First-principles data

r²SCAN predicts that PdCu5Ag3 in Imm2 has a density of states within about 0.4 eV of the Fermi energy of 0.270 states/eV per atom and a PdCu$_{8}$–PdAg$_{8}$ mixing energy (I4/mmm endmembers as reference) of 90.38 meV atom⁻¹.
r²SCAN gives Br$_{\mathrm{O}}$ (next to 1 Ir) in Ba$_{2}$IrO$_{4}$ in I4/mmm, #139 (1 in 20) a density of states within about 0.4 eV of the Fermi energy of 0.433 states/eV per atom.
Experiment gives Fe5Si3 (D8_8 (Mn5Si3 type), P63/mcm) an ordered moment of 1.05 μB (for Fe, 0 K, 4d site). DFT-LDA predicts that Fe$_{5}$Si$_{3}$ in Im-3m, #229 has a density of states within about 0.4 eV of the Fermi energy of 0.674 states/eV per atom, a spin polarization near the Fermi level of 11.31 % and a highest spin magnetic moment among all atomic sites of 2.222 μB.
r²SCAN predicts that FeGeNi$_{6}$ in P4/mmm, #123 has a density of states within about 0.4 eV of the Fermi energy of 0.574 states/eV per atom, a spin polarization near the Fermi level of -46.53 % and a highest spin magnetic moment among all atomic sites of 3.265 μB.
r²SCAN gives Co$_{\mathrm{Sn}}^{0}$ in Al$_{3}$CoSn$_{2}$Zr$_{3}$ in P31m, #157 (27-atom cell) a density of states within about 0.4 eV of the Fermi energy of 0.470 states/eV per atom, a spin polarization near the Fermi level of 14.88 %, a cell spin magnetic moment of 4.734 μB and a highest spin magnetic moment among all atomic sites of 1.225 μB.
HSE gives Va$_{\mathrm{Ta}}^{0}$ (site 3 of 3) in C$_{3}$NbTa$_{3}$V$_{2}$ in Cm, #8 (27-atom cell) a density of states within about 0.4 eV of the Fermi energy of 0.344 states/eV per atom.
HISS gives Cr23C6 in Fm-3m a density of states within about 0.4 eV of the Fermi energy of 0.433 states/eV per atom.
rMS-RPBEl gives As$_{\mathrm{Ga}}$ in D019 Fe$_{3}$Ga in P6$_{3}$/mmc, #194 (1 in 6) a density of states within about 0.4 eV of the Fermi energy of 0.624 states/eV per atom, a spin polarization near the Fermi level of -31.51 %, a cell spin magnetic moment of 42.39 μB and a highest spin magnetic moment among all atomic sites of 2.419 μB.
r²SCAN predicts that v$_{\mathrm{Ni}}^{0}$ (site 3 of 4) in Ni$_{9}$TiZn$_{2}$ in P4/mmm, #123 (48-atom cell) has a density of states within about 0.4 eV of the Fermi energy of 0.758 states/eV per atom, a spin polarization near the Fermi level of -52.33 %, a cell spin magnetic moment of 10.92 μB and a highest spin magnetic moment among all atomic sites of 0.565 μB.
optB88-vdW predicts that Bi$_{\mathrm{Sc}}$ in CrB-type ScSi (25% Bi) has a density of states within about 0.4 eV of the Fermi energy of 0.526 states/eV per atom.
r²SCAN predicts that Al$_{\mathrm{Mg}}$ in MgYZn$_{4}$ in P6/mmm, #191 (1 in 6) has a density of states within about 0.4 eV of the Fermi energy of 0.422 states/eV per atom.
GGA-PBEsol gives NbPRh in Pnma, #62 a density of states within about 0.4 eV of the Fermi energy of 0.630 states/eV per atom, a G$_{VRH}$ of 96.74 GPa, an isotropic Young's modulus in the Voigt–Reuss–Hill (VRH) scheme of 257.9 GPa, a ν$_{VRH}$ of 0.333, a longitudinal acoustic velocity (polycrystalline average) of 6.547 km s⁻¹ and a S-wave velocity of the polycrystalline material of 3.276 km s⁻¹.
GGA-PBEsol gives Au$_{4}$Ca$_{3}$In$_{2}$Zn$_{2}$ in P-3m1, #164 a density of states within about 0.4 eV of the Fermi energy of 0.471 states/eV per atom.
r²SCAN+rVV10 gives Co$_{\mathrm{Pt}}$ in tetragonal Pt$_{2}$Si (1 in 16) (remark: doubtful: the cell's symmetry or starting geometry may have kept it from a lower structure) a density of states within about 0.4 eV of the Fermi energy of 0.402 states/eV per atom.
r²SCAN gives Pd$_{\mathrm{Ru}}$ in RuTi$_{2}$W in P4/mmm, #123 (25% Pd) a density of states within about 0.4 eV of the Fermi energy of 0.763 states/eV per atom.
HISS predicts that Pb$_{\mathrm{In}}$ (next to 12 Cu, 3 In and 1 Mg) in Cu$_{8}$In$_{3}$Mg in P3m1, #156 (1 in 9) has a density of states within about 0.4 eV of the Fermi energy of 0.169 states/eV per atom.
BEEF-vdW gives Va$_{\mathrm{Ir}}^{0}$ (site 2 of 4) in FeIr$_{9}$V$_{2}$ in P4/mmm, #123 (48-atom cell) (remark: not the ground state) a density of states within about 0.4 eV of the Fermi energy of 0.821 states/eV per atom, a spin polarization near the Fermi level of 2.93 % and a highest spin magnetic moment among all atomic sites of 2.802 μB.
HSE gives Nb$_{\mathrm{Hf}}$ (next to 3 C and 3 N) in C$_{2}$Hf$_{2}$NZr in P3m1, #156 (1 in 8) a density of states within about 0.4 eV of the Fermi energy of 0.164 states/eV per atom.
r²SCAN predicts that Au$_{4}$La$_{3}$Sr in P4/mmm, #123 has a density of states within about 0.4 eV of the Fermi energy of 0.746 states/eV per atom.
GGA-PBEsol predicts that Mn$_{\mathrm{Fe}}$ in FeNi$_{2}$W in P4/mmm, #123 (12.5% Mn) has a density of states within about 0.4 eV of the Fermi energy of 0.768 states/eV per atom.
rVV10 gives v$_{\mathrm{Te}}^{0}$ in ordered PtSe$_{1.5}$Te$_{0.5}$ in P2/m, #10 (24-atom cell) a density of states within about 0.4 eV of the Fermi energy of 0.372 states/eV per atom.
optB86b-vdW predicts that v$_{\mathrm{Al}}^{0}$ (next to 6 Al, 6 Cu and 2 Ni) in Al$_{6}$Cu$_{5}$Ni in Cmmm, #65 (36-atom cell) has a density of states within about 0.4 eV of the Fermi energy of 0.243 states/eV per atom.
r²SCAN+SOC gives Ti$_{\mathrm{Zr}}$ in Cu$_{2}$GaZr in P6$_{3}$/mmc, #194 (1 in 8) a density of states within about 0.4 eV of the Fermi energy of 0.414 states/eV per atom.
GGA-PBEsol gives V4Ni5 in I4/mmm a density of states within about 0.4 eV of the Fermi energy of 1.174 states/eV per atom.